Computed values

Task: estimate the r2SCAN result for La<sub>2</sub>Ir<sub>2</sub>Ag (Immm).
Answer: d<sub>NN</sub>(Ir–Ir) 2.62 Å, nearest-neighbour Ir–Ag distance 2.82 Å and nearest-neighbour La–Ir distance 2.96 Å

Q: What does r2SCAN give for Ni<sub>4</sub>Ge<sub>3</sub>Te (Pmm2)?
A: The L* value is 79, the a* value is 1, the CIELAB b* is 12 and the colour coordinate C* (CIELAB) is 12.

Task: estimate the r2SCAN result for MgCd7O8 (P3m1).
Answer: Cd 4d orbital occupancy per atom 9.9, band center ε_4d − E<sub>VBM</sub> of occupied Cd states -6.44 eV, O 2p orbital occupancy per atom 5.4 and band center ε_2p − E<sub>VBM</sub> of occupied O states -1.87 eV

Task: estimate the r2SCAN shifted to the HSE06 gap with spin–orbit coupling result for BaBi<sub>2</sub>S<sub>4</sub> (Cmcm).
Answer: theoretical optical absorption onset relative to E<sub>g</sub> 0.16 eV, lowest photon energy with direct absorption coefficient α<sub>dir</sub> ≥ 10 μm⁻¹ 1.86 eV, α at 589 nm (direct transitions only) 20 per μm and η<sub>max</sub> of an ideal 0.5 μm thick solar cell (direct transitions only) 22.7 %

Task: estimate the r2SCAN+rVV10 result for Rb2TlAs (P21/m).
Answer: Rb 4p orbital occupancy per atom 6.0, band center ε_4p − E<sub>VBM</sub> of occupied Rb states -12.17 eV, Tl 6s orbital occupancy per atom 1.7, band center ε_6s − E<sub>VBM</sub> of occupied Tl states -5.79 eV, Tl 6p orbital occupancy per atom 1.8 and As 4s orbital occupancy per atom 1.7

Task: estimate the r2SCAN+U result for double perovskite barium manganese tungstate.
Answer: mean Ba Bader volume 21.7 Å^3, mean Mn Bader volume 9.5 Å^3, mean W Bader volume 8.4 Å^3 and mean O Bader volume 12.9 Å^3

Task: estimate the r2SCAN+U result for LiBiMnF6 (P-31c).
Answer: ΔE<sub>f</sub> -2.83 eV/atom

Task: estimate the r2SCAN result for NdPt<sub>2</sub>Ge<sub>2</sub> (I4/mmm).
Answer: real part ε<sub>1</sub> of the complex permittivity for 633 nm light -1.7 and ε″(633 nm) 8.6

Q: What does r2SCAN give for LiScOSe (I-4m2)?
A: The electron effective mass m* is 1.10 mₑ.

Q: What does r2SCAN give for Sc<sub>2</sub>PtAu<sub>6</sub> (C2/m)?
A: The density of states at the Fermi level is 0.36 per eV per atom.

Q: What does r2SCAN+rVV10 give for C<sub>8</sub>H<sub>7</sub>O<sub>2</sub>RbTe (P2<sub>1</sub>/c)?
A: The mean Bader charge on rubidium atoms is 0.86 e, the mean Bader charge on hydrogen atoms is 0.06 e, the mean Bader charge on carbon atoms is 0.17 e, the mean Bader charge on oxygen atoms is -1.21 e and the mean Bader charge on tellurium atoms is -0.27 e.

Task: estimate the r2SCAN+rVV10 result for C14H10F4I2N6 (P21/c).
Answer: mean C Bader volume 9.0 Å^3, mean H Bader volume 5.1 Å^3, mean N Bader volume 15.4 Å^3, mean I Bader volume 41.1 Å^3 and mean F Bader volume 15.0 Å^3